Computed values

Formula	Symmetry	Case	Method	Remark	Result
protonation of adsorbed acac by CH3OH* to form Hacac* and CH3O* on Ru(0001)	-	Hacac: acetylacetone (enol), acac: acetylacetonate	harmonic transition-state theory on RPBE//rev-vdW-DF2	-	log10 of the forward rate constant in s⁻¹ (200 °C, per site at unit coverages) 9.3; log10 of the forward rate constant in s⁻¹ (300 °C, per site at unit coverages) 9.8; log10 of the forward rate constant in s⁻¹ (400 °C, per site at unit coverages) 10.1; log10 of the backward rate constant in s⁻¹ (300 °C, per site at unit coverages) 10.6
nitrogen-decorated oxygen vacancy close to the a-Al2O3/bixbyite-In2O3(001) interface	-	4.7 Å into the bixbyite In2O3 from interface 1	hybrid DFT (HSE06)	one site in one model	net spin moment (charge state 0) 1 μB; length of the N atom's shortest bond, to In (charge state 0) 2.14 Å; intrinsic atomic orbital (IAO) charge of the N atom (charge state 0) -0.70 e; largest Hirshfeld spin of one atom, on N (charge state 0) 0.71 μB
otherwise bare amorphous InGaZnO4 slab carrying 7.7 adsorbed HCl per nm²	-	1.16 nm² cell	r²SCAN+rVV10	a rebuilt layer, which a real surface needn't reach; one patch of a glass that a learned potential made	mean Bader charge (added H bonded to 1 O) 0.62 e; mean H-O bond length (added H bonded to 1 O) 0.980 Å
surface reaction SiH2SiH2(ads) → 2 SiH2(ads) on Ru/Si-terminated RuSi(110) (CsCl structure)	-	-	rev-vdW-DF2	not checked against measurements; a bond is so stretched that an adsorbate may be little more than its pieces	reaction energy (each species adsorbed separately) 0.29 eV
gaseous Ni(MeCp)2⁺	-	doublet, cation of: bis(methylcyclopentadienyl)nickel	ωB97X-D3(BJ)	-	Hirshfeld charge on the Ni atom 0.23 e; Hirshfeld charge on each methylcyclopentadienyl ligand 0.38 e; Hirshfeld spin population on the Ni atom 0.68; Hirshfeld spin population on each methylcyclopentadienyl ligand 0.16
breakup of the free AlCl2(NH2)⁻ ion into separated AlCl2 and NH2⁻ fragments	-	-	ωB97M-V//ωB97X-D3(BJ)	not checked against measurements	dissociation energy at 0 K 4.47 eV
an isolated pair of neutral Cr and Ru atoms	-	lowest electronic state found, positive if the Ru end is positive	scalar-relativistic r²SCAN	-	dipole moment (0.6 Å apart) -0.89 D; dipole moment (0.7 Å apart) -1.21 D; dipole moment (0.8 Å apart) -1.04 D; dipole moment (0.9 Å apart) -1.09 D; dipole moment (1 Å apart) -1.54 D; dipole moment (1.1 Å apart) -1.29 D
amorphous Ga-Zn oxide (Ga:Zn = 1:1)	-	O atom (neighbours Ga at 1.84 Å (which has 3 O), Zn at 1.92 Å (4 O), Zn at 1.95 Å (4 O); 3.33 Å from the defect) at an O vacancy holding one H (charge 0; as H on metal; the missing O was bonded to 2 Ga and 1 Zn; nearest metals Ga at 1.6 Å, Ga at 2.0 Å, Zn at 2.2 Å, Ga at 3.3 Å and Ga at 3.5 Å)	LAK on r²SCAN geometries	not checked against measurements; a learned potential made the glass; it may ionize in a larger cell; this form is never the stable one in HSE06	isotropic ¹⁷O hyperfine coupling -66.8 MHz; principal ¹⁷O hyperfine value (smallest in size) -57.1 MHz; principal ¹⁷O hyperfine value (middle in size) -57.5 MHz; principal ¹⁷O hyperfine value (largest in size) -85.8 MHz
gaseous Mo(PF3)2⁻	-	doublet, anion of: bis(trifluorophosphine)molybdenum	B2GP-PLYP-D3(BJ)//ωB97X-D3(BJ)	-	electronic energy of the quartet relative to the doublet 0.46 eV
model SiOCH: methylated a-SiO2, 2.8 Si-CH3 nm⁻², 1.4 OH nm⁻²	-	reaction [C2H3O2]* + RuCp2 → C5H5* + [C2H3O2]Ru(C5H5) (RuCp2 = bis(cyclopentadienyl)ruthenium) at a full inhibitor layer of acetic acid (bound by AcOH + OH* → C2H3O2* + H2O; 0.7 per nm²), 1.45 nm² cell	optB88-vdW//r²SCAN+rVV10	not checked against measurements; one patch of a glass that a learned potential made; the by-product is still bonded; the slab may have a lower form	reaction energy (from the separated reactants to an intermediate that still holds the by-product) 1.75 eV
the gas-phase dissociative electron attachment e⁻ + W(iPr)F5 → WF5⁻ + iPr	-	-	ωB97M-V//ωB97X-D3(BJ)	not checked against measurements	thermochemical threshold energy at 0 K -0.57 eV
Al replacing N in the TiN(001)/m-HfO2(010)/TiN(001) stack with 3.7 additional O per square nanometre	-	2.4 Å from the electrode's outer plane at interface 1, at a site bonded to 5 Ti, 9.4×10¹³ per cm²	hybrid DFT (HSE06)	one site in one model; the defect moves or rebonds away from this site	Bader charge of the Al atom 2.54 e
the gas-phase ion-pair formation e⁻ + AgMe → Ag⁺ + CH3⁻ + e⁻	-	-	ωB97M-V//ωB97X-D3(BJ)	not checked against measurements	thermochemical threshold energy at 0 K 9.08 eV
4H-SiC	P63mc	Al on Si's site next to interstitial C, 4H polytype, charge 0, spin 1/2, on the quasi-cubic site of Si, about Cs symmetry, nucleus: Al with 5 C at 1.94 to 2.17 Å, part of the defect, 2.17 Å from the atom with the most spin	hybrid DFT (HSE06)	the isotropic part lacks core polarization	isotropic ²⁷Al hyperfine coupling a -6.20 MHz; axial ²⁷Al hyperfine coupling b (A∥ = a + 2b) -0.31 MHz
monoclinic hafnium(IV) oxide	No. 14	nitrogen–hydrogen complex (N_i–H_i), net spin 1 μB at charge +3 and 0 μB at charge +2, in a metastable form at charge +2	DD-r²SCAN	the pair isn't bound at some charges; such values missed their lab check	vertical emission energy if radiative (electron capture at charge +3) 2.18 eV; vertical photoionization energy (electron release from charge +2) 6.20 eV
zinc-blende InP	F-43m	Mo on In's site	r²SCAN+rVV10 with HSE06 band edges	a charge may not be stable	lowest stable charge -1 e
Si(100)-(2×1), with one F on each dimer atom	-	C atom (bonded to 3 H and N; one of 2 alike) of intact adsorbed HNMe2, coverage 0.85 per nm²	r²SCAN ΔSCF on r²SCAN+rVV10 geometries	-	core-level C 1s binding energy (from the vacuum level of the adsorbate-free surface, calibrated to one measured line) 291.81 eV
Ni5Al3	Cmmm	0.2 at.% excess Ni, with the a axis shorter than b	r²SCAN + transition-state theory with r²SCAN vibrations	this method missed its lab check on diffusion in compounds; a lower path may exist	Arrhenius activation energy at 300 °C of the net-transport (not tracer) diffusivity of whole formula units (along b) 3.41 eV; log10 of the net-transport (not tracer) diffusivity of whole formula units in cm²/s at 100 °C (along b) -46.7; log10 of the net-transport (not tracer) diffusivity of whole formula units in cm²/s at 300 °C (along b) -30.7; log10 of the net-transport (not tracer) diffusivity of whole formula units in cm²/s at 400 °C (along b) -26.3; prefactor of the net-transport (not tracer) diffusivity of whole formula units (along b) 0.2 cm²/s; activation volume of the net-transport (not tracer) diffusivity of whole formula units (along b) 0.80 atomic volumes
gas-phase dissociation SiCl(OMe)3 → Si(OMe)3 + Cl	-	-	PBE0-D3(BJ)//ωB97X-D3(BJ)	not checked against measurements	bond dissociation energy at 0 K 5.05 eV
gas-phase dissociative ionization e⁻ + allyl → C2H3⁺ + CH2 + 2 e⁻	-	parent molecule: allyl radical	r²SCAN-D4//ωB97X-D3(BJ)	not checked against measurements	thermochemical threshold energy at 0 K 13.90 eV
the Σ11 (7 7 10)/(1 1 14)[1-10] asymmetric tilt grain boundary in bcc Mo	-	-	r²SCAN + Landauer transport	this method missed its lab check; may not be converged	specific resistance 1.00 fΩ m²; mean electron reflection probability (incident from the (7 7 10) grain) 54.4 %; mean electron reflection probability (incident from the (1 1 14) grain) 55.5 %; Landauer conductance per area 0.5493 ×10¹⁵ S/m²
wurtzite AlN co-doped with Mg (6.25% of cation sites) and W (2.08% of cation sites)	-	stress-free, one quasi-random Al44Mg3WN48 cell	DFT (LDA)	-	static permittivity perpendicular to c (at fixed strain) 8.45; static permittivity along c (at fixed strain) 10.41
FE ZrO2(001) (Pca2_1) between Ni-terminated NiSi2(001) plates with no voltage across them	-	8 cation planes thick, fluorite-type NiSi2 strained to fit the film, abrupt single-domain model, polarization counted from cubic fluorite	PBEsol on r²SCAN+rVV10 geometries	the same calculation in r2SCAN+rVV10 missed its lab check; the electrode is strained by up to 5.8%; includes any change in the interface's bonding	change in the electron barrier on polarization switching (pointing away from the electrode minus toward it) -0.15 eV
hexafluorobutadiene adsorbed on bare AlN(10-10)	-	coverage 1.08 per nm², intact	rev-vdW-DF2//r²SCAN+rVV10	not checked against measurements; at best metastable, as a reacted form is lower in r2SCAN+rVV10	adsorption energy (negative if bound) -2.65 eV